| crystal | space group | system | functional | remark | result |
|---|---|---|---|---|---|
| wurtzite GaN | #186 | nitrogen on the gallium site, total magnetic moment 1 μB for q = +1 and 0 μB for q = 0 | DD-r²SCAN | such values missed their lab check | photoluminescence linewidth at 0 K for recombination of a conduction-band electron with the defect in charge state +1 0.38 eV; full width at half maximum of the emission band at 0 K for hole capture at charge 0 0.38 eV |
| reaction of [VO2(H2O)4]⁺ with C4H6O6 in water to give [VO2(C4H6O6)(H2O)3]⁺ and H2O | - | ligand, in any protonation state: L-tartrate | r²SCAN-D4/SMD//B3LYP-D4 with 12 explicit outer waters | not checked against measurements, and ωB97M-V/SMD's mean absolute error on binding constants is 1.8 log units | log10(Keq) at T = 25 °C -1.9 |
| Si–O bond scission by HF in water for the SiH2(OH)–OSiH3 cluster model of hydrogen silsesquioxane (HSQ) | - | explicit solvation by 3 further H2O, 1 mol dm⁻³ etchant, by an associative mechanism | LC-ωPBE-D3(BJ)/SMD//B3LYP-D4 | this method missed its lab check; the change with temperature is unreliable | lg(k/s⁻¹) per bond from Eyring theory at 80 °C and c(etchant) = 1 mol/L 4.5 |
| Si–O cleavage reaction Si(OH)3–OTi(OH)3 + F⁻ in water (titanium silicate cluster model) | - | explicit solvation by 3 further H2O, 1 mol dm⁻³ etchant, by an associative mechanism | ωB97M-V/SMD//B3LYP-D4 | this method missed its lab check; the metal has fewer neighbors than in many solids, so may react far more easily than its film; the metal may hold too few waters; forms with a further bridge, which can be much lower, were left out | contribution of the gas-phase electronic energy to Δ‡G at T = 25 °C 70.3 kJ mol⁻¹; ΔΔG‡_solv (continuum model, 25 °C) -32.5 kJ mol⁻¹; zero-point vibrational energy (ZPVE) contribution to the Gibbs energy of activation at 25 °C 1.3 kJ mol⁻¹; thermal enthalpy contribution to ΔG‡ at 25 °C -0.6 kJ mol⁻¹; -TΔS term in the Gibbs free energy barrier at 25 °C 2.5 kJ mol⁻¹ |